Simulation summary

With r2SCAN, we obtain for orthorhombic Ga₅N₃O₃ in Pmm2, no. 25 (remark: doubtful) a hole mass (harmonic mean over directions) of 2.536 m_e. Calculations on B1 caesium fluoride (+1.6% axial strain along [001] at fixed cross-section) with PBEsol yield a hole mass (harmonic mean over directions) of 1.836 m_e, an energy relative to the unstrained cell of 0.760 meV/atom and a uniaxial stress, positive in tension of 0.710 GPa. With PBEsol, we obtain for monoclinic scandium indium aluminum nitride (ScIn₂AlN₄) in C2/m, no. 12 a hole mass (harmonic mean over directions) of 0.480 m_e, a shear modulus (Hill average) of 118.4 GPa, a Young's modulus (Hill average) of 296.6 GPa, a Poisson's ratio (Hill average) of 0.253 and a longitudinal speed of sound in a polycrystal of 7.341 km/s. Calculations on cubic cesium strontium calcium hydride (Cs₂SrCaH₆) in Fm3̄m, no. 225 with PBEsol yield a hole mass (harmonic mean over directions) of 0.814 m_e, a shear modulus (Hill average) of 17.81 GPa, a Young's modulus (Hill average) of 42.52 GPa, an elastic constant C11 of 51.45 GPa and an elastic constant C12 of 8.99 GPa. Calculations on orthorhombic calcium iron oxide (Ca₂FeO₃) in Immm, no. 71 with r2SCAN (remark: not the ground state; doubtful) yield a hole mass (harmonic mean over directions) of 5.696 m_e. With r2SCAN, we obtain for monoclinic potassium tin zinc telluride (K₂SnZn₂Te₄) in C2/m, no. 12 a hole mass (harmonic mean over directions) of 0.528 m_e. With PBEsol, we obtain for triclinic AuAsS₂ in P1̄, no. 2 a hole mass (harmonic mean over directions) of 0.412 m_e, a shear modulus (Hill average) of 10.63 GPa, a Young's modulus (Hill average) of 27.80 GPa, a highest zone-centre vibration of the computed cell of 410.1 cm⁻¹, a Poisson's ratio (Hill average) of 0.308 and a longitudinal speed of sound in a polycrystal of 2.528 km/s. Calculations on rhombohedral scandium indium yttrium nitride (Sc₂In₂YN₅) in R3m, no. 160 with LDA yield a hole mass (harmonic mean over directions) of 0.401 m_e. Calculations on tetragonal ScBi₂O₄Br in P4/mmm, no. 123 with r2SCAN yield a hole mass (harmonic mean over directions) of 0.825 m_e. With PBEsol, we obtain for BaHfSb2O8 in P-3m1 (remark: doubtful) a hole mass (harmonic mean over directions) of 2.673 m_e. Calculations on tetragonal LuGe₂TaO₈ in I4̄, no. 82 with HSE06 (remark: doubtful) yield a hole mass (harmonic mean over directions) of 1.400 m_e. Calculations on tetragonal ScSi₂NbO₈ in I4̄m2, no. 119 with r2SCAN yield a hole mass (harmonic mean over directions) of 2.444 m_e. Calculations on triclinic In₂SnTe₂S₃ in P1, no. 1 with PBEsol (remark: doubtful) yield a hole mass (harmonic mean over directions) of 0.461 m_e. With PBEsol, we obtain for orthorhombic InAl₂P₂As in Imm2, no. 44 (remark: doubtful) a hole mass (harmonic mean over directions) of 0.526 m_e. With N12, we obtain for triclinic BaB₂ZrS₃O₃ in P1, no. 1 (remark: doubtful) a hole mass (harmonic mean over directions) of 3.325 m_e. Calculations on Rb2AsCl5 in I4mm with MGGAC (remark: doubtful) yield a hole mass (harmonic mean over directions) of 2.713 m_e.